Calculated properties

Calculations on CePd2Ga2 (P4/nmm) (+1.5% biaxial strain in the (110) plane, other dimensions held) with PBEsol (remark: doubtful: the average over energy may be far from the value at the Fermi level itself, and can even change the other way) yield an average DOS within approximately ±0.2 eV of the Fermi level of 1.739 states/eV per atom.

With SevenNet-0 (machine-learned potential), we obtain for Mg3CdO4 (P2/m) an E_form of -2.24 eV/atom.

Calculations on MgBe2P2 (P-3m1) (-1.6% uniaxial deformation along [11-20]) with LDA yield a volume of 13.6 Å³/atom.

Calculations on Sr2NbTiO6 (P4/mmm) (at 12 gigapascals) with PBEsol yield a volume of 11.7 Å³/atom.